Computed values

Calculations on LiH (R3m) ((0001) plane strained biaxially by -4.5%) with rev-vdW-DF2 yield a theoretical band gap E_g of 3.36 eV.

Calculations on Mg4PtCu (I422) with PBEsol yield a c44 of 35.07 GPa and a polycrystalline Poisson's ratio ν (Hill average) of 0.319.

With GFN1-xTB (tight binding), we obtain for Ga7AlAs7Sb (R3m) an atomic volume of 24.4 A^3/atom.

Calculations on MgPbSeS (I41md) with TASK yield an average electron effective mass of 0.23 m_e.

Calculations on Li3BrICl (Cc) ((100) plane strained biaxially by -1.5%) with PBEsol yield a static dielectric constant of 5.0.

Calculations on HfZrS3Te (Cm) ((100) plane strained biaxially by -0.75%) with r2SCAN+D3(BJ) yield an atomic volume of 24.9 A^3/atom.

Calculations on RbSi (P3m1) with LDA (remark: doubtful) yield a Fermi velocity averaged over the Fermi surface of 3.540 10⁵ m/s.

With PET-OMat-S (machine-learned potential), we obtain for MgSr2Al7 (P-4m2) a lowest q = 0 optical phonon frequency ν_opt (minus sign if imaginary) of 54.71 cm-1.